First-principles data

Task: estimate the r²SCAN+rVV10 result for a gain peak (mostly the C-C stretch of CH bonded to two C and Pt) in the infrared difference spectrum (after less before, reacting groups only, field normal to the surface, 20 cm-1 line width) of the step Pt(MeCp)Me3 → C9H15Pt* + H* (Pt(MeCp)Me3 dissociates at a C-H bond of the ring's methyl) on Ru(0001), with a quarter layer of O in hcp hollows (2×2) (1.0 nm² cell) (remark: not checked against measurements; the product may have lower forms).
Answer: integrated absorption intensity A gained per cell, as for one IR line of equal height 5.0 km/mol

Q: What does r²SCAN+rVV10 give for a gain peak (mostly the antisymmetric C-H stretch of CH3 bonded to C) in the infrared difference spectrum (after less before, reacting groups only, field normal to the surface, 20 cm-1 line width) of the step Si-H* + Si(nPr)Cl3 → Si-Si(nPr)Cl2* + HCl on hydrogen-terminated silicon (100)-(2×1) with one hydrogen atom at each end of every dimer (cell area 1.2 nm²) (remark: not checked against measurements; the product may have lower forms)?
A: The integrated absorption intensity A gained per cell, as for one IR line of equal height is 15 km/mol.

Q: What does r²SCAN+rVV10 give for a gain peak (mostly the C-H stretch of CH3 bonded to N) in the infrared difference spectrum (after less before, reacting groups only, field normal to the surface, 20 cm-1 line width) of the step N-H* + Hf(NMe2)4 → N-Hf(NMe2)3* + HNMe2 on β-phase Si<sub>3</sub>N<sub>4</sub> (10-10) surface with areal densities of 4.5 NH<sub>2</sub>/nm² and 4.5 NH/nm² (cell area 1.3 nm²) (remark: not checked against measurements; the product may have lower forms)?
A: The integrated absorption intensity A gained per cell, as for one IR line of equal height is 8.5 km/mol.

Task: estimate the r²SCAN+rVV10 result for a gain peak (mostly the C-H stretch of CH bonded to two C and O) in the infrared difference spectrum (after less before, reacting groups only, field normal to the surface, 20 cm-1 line width) of the step AlMe2(OiPr) → AlMe(OiPr)* + Me* on clean Mo(110) (cell area 1.1 nm²) (remark: not checked against measurements; the product may have lower forms).
Answer: integrated absorption intensity A gained per cell, as for one IR line of equal height 21 km/mol

Q: What does r²SCAN+rVV10 give for a gain peak (mostly the C-H stretch of CH bonded to two C and O) in the infrared difference spectrum (after less before, reacting groups only, field normal to the surface, 20 cm-1 line width) of the step O-H* + Hf(OiPr)4 → O-Hf(OiPr)3* + iPrOH on α-cristobalite SiO<sub>2</sub>(101) surface with 4.9 single silanol groups per nm² (cell area 1.6 nm²) (remark: not checked against measurements; the product may have lower forms)?
A: The integrated absorption intensity A gained per cell, as for one IR line of equal height is 30 km/mol.

Q: What does r²SCAN+rVV10 give for a gain peak (mostly the O-H stretch of hydrogen-bonded OH bonded to Ga and In) in the infrared difference spectrum (after less before, reacting groups only, field normal to the surface, 20 cm-1 line width) of the step O-SiH2(NEt2)* + H2O → O-SiH2(OH)* + HNEt2 (earlier: SiH2(NEt2)2 binds at O-H and loses NEt2 as HNEt2) on InGaZnO<sub>4</sub> (amorphous, surface OH: 6.9 nm⁻²) (cell area 1.2 nm²) (remark: not checked against measurements; one small patch, and a learned potential made the glass; the product may have lower forms)?
A: The integrated absorption intensity A gained per cell, as for one IR line of equal height is 13 km/mol.

Q: What does r²SCAN+rVV10 give for a gain peak (mostly the antisymmetric B-H stretch of BH2 bonded to Ge) in the infrared difference spectrum (after less before, reacting groups only, field normal to the surface, 20 cm-1 line width) of the step BH3(g) → BH2* + H* (at two bonded surface atoms (bare Ge and bare Ge)) on otherwise H-terminated Ge(110) (cell area 1.4 nm²) (remark: not checked against measurements; the product may have lower forms)?
A: The integrated absorption intensity A gained per cell, as for one IR line of equal height is 3.3 km/mol.

Q: What does r²SCAN+rVV10 give for a gain peak (mostly the rock of CH3 bonded to N; the 2nd highest in wavenumber of 3 such) in the infrared difference spectrum (after less before, reacting groups only, field normal to the surface, 20 cm-1 line width) of the step C-H* + Hf(NMe2)4 → C-Hf(NMe2)3* + HNMe2 on diamond(111) with one C–H bond at each surface C atom (cell area 0.9 nm²) (remark: not checked against measurements; the product may have lower forms)?
A: The integrated absorption intensity A gained per cell, as for one IR line of equal height is 9.9 km/mol.

Q: What does r²SCAN+rVV10 give for a gain peak (mostly the C-C stretch of CH bonded to two C and Pt) in the infrared difference spectrum (after less before, reacting groups only, field normal to the surface, 20 cm-1 line width) of the step Pt(MeCp)Me3 → C9H15Pt* + H* (Pt(MeCp)Me3 dissociates at a C-H bond of the ring's methyl) on clean Ir(111) (cell area 1.0 nm²) (remark: not checked against measurements; the product may have lower forms)?
A: The integrated absorption intensity A gained per cell, as for one IR line of equal height is 4.2 km/mol.

Q: What does r²SCAN+rVV10 give for a gain peak (mostly the N-H stretch of weakly hydrogen-bonded NH bonded to three Ga) in the infrared difference spectrum (after less before, reacting groups only, field normal to the surface, 20 cm-1 line width) of the step N-H* + HfCl4 → N-HfCl3* + HCl on GaN(10-10) with 1 ML NH<sub>2</sub> atop surface Ga and 1 ML H atop surface N (one per site) (cell area 1.0 nm²) (remark: not checked against measurements; the product may have lower forms)?
A: The integrated absorption intensity A gained per cell, as for one IR line of equal height is 29 km/mol.

Task: estimate the r²SCAN+rVV10 result for a gain peak (mostly the umbrella of CH3 bonded to Si) in the infrared difference spectrum (after less before, reacting groups only, field normal to the surface, 20 cm-1 line width) of the step SiMe3Cl → SiMe3* + Cl* on HfO<sub>2</sub>(-111) (monoclinic, clean surface) (cell area 1.3 nm²) (remark: not checked against measurements; the product may have lower forms).
Answer: integrated absorption intensity A gained per cell, as for one IR line of equal height 18 km/mol